{"compound": "TiOF4²⁻ (aq)", "system": "square pyramidal, singlet", "method": "B3LYP-D4/C-PCM with 12 explicit outer waters", "mean distance from titanium to the coordinated fluorine atoms [Å]": 1.910, "mean Ti–oxo bond distance [Å]": 1.679, "H-bond count with outer waters (solute as donor)": 0.00, "number of H-bonds accepted from outer-shell waters": 8}
{"compound": "aqueous [TiF2(OH)2(H2O)2]", "system": "octahedral, singlet", "method": "B3LYP-D4/C-PCM with 12 explicit outer waters", "mean distance from titanium to the coordinated fluorine atoms [Å]": 1.897, "mean Ti–O(hydroxo) distance [Å]": 1.804, "average Ti–OH₂ bond length [Å]": 2.284, "H-bond count with outer waters (solute as donor)": 6, "number of H-bonds accepted from outer-shell waters": 4}
{"compound": "aqueous-phase [TiF(OH)3(H2O)2]", "system": "octahedral, S = 0", "method": "B3LYP-D4/C-PCM with 12 explicit outer waters", "mean distance from titanium to the coordinated fluorine atoms [Å]": 1.890, "mean Ti–O(hydroxo) distance [Å]": 1.848, "average Ti–OH₂ bond length [Å]": 2.351, "H-bond count with outer waters (solute as donor)": 7, "number of H-bonds accepted from outer-shell waters": 6}
{"compound": "[TiF(OH)4(H2O)]⁻ anion in water", "system": "octahedral, S = 0", "method": "B3LYP-D4/C-PCM with 12 explicit outer waters", "mean distance from titanium to the coordinated fluorine atoms [Å]": 1.952, "mean Ti–O(hydroxo) distance [Å]": 1.895, "average Ti–OH₂ bond length [Å]": 2.595, "H-bond count with outer waters (solute as donor)": 5, "number of H-bonds accepted from outer-shell waters": 9}
{"compound": "aqueous [TiF5(H2O)]⁻", "system": "octahedral, singlet", "method": "B3LYP-D4/C-PCM with 12 explicit outer waters", "mean distance from titanium to the coordinated fluorine atoms [Å]": 1.860, "average Ti–OH₂ bond length [Å]": 2.112, "H-bond count with outer waters (solute as donor)": 2, "number of H-bonds accepted from outer-shell waters": 6}